DFT results

dried amorphous SiO₂ substrate with exposed, strained silicon sites and 1.4 × 10¹⁴ free OH groups per cm², surface O atom (bonded to Si, and to C of the adsorbate; 1.8 Å below the adsorbate-free surface's top heavy atom) beside reacted CF2 (inserted into a surface Si-O bond), coverage 0.69 × 10¹⁴ cm⁻² / r2SCAN+rVV10 (remark: one small patch, and a learned potential made the glass; the surface is metastable, as it has a lower form; other products may be lower) / interatomic distance between bonded O and Si atoms 1.64 Å / substrate–adsorbate bond distance d(O–C) 1.37 Å